DFT results

transition-state theory on HSE06-D3(BJ)//r2SCAN+rVV10 run on amorphous SiO2 with 4.1 OH per nm², tris(acetylacetonato)ruthenium adsorbed on a full inhibitor layer of bis(dimethylamino)dimethylsilane (bound by SiMe2(NMe2)2 + H* → SiC4H12N* + C2H7N; 2.1 per nm²), 1.45 nm² cell (remark: not checked against measurements; crowded by its periodic images; one patch of a glass that a learned potential made; the slab has a lower form; with estimated vibrations) finished: Arrhenius activation energy E_a,des for desorption of the intact molecule, T = 250 °C = 0.83 eV, log10[k_des,mol (s⁻¹)] at 150 °C = 9.4, log10[k_des,mol (s⁻¹)] at 250 °C = 11.3, log10[k_des,mol (s⁻¹)] at 350 °C = 12.6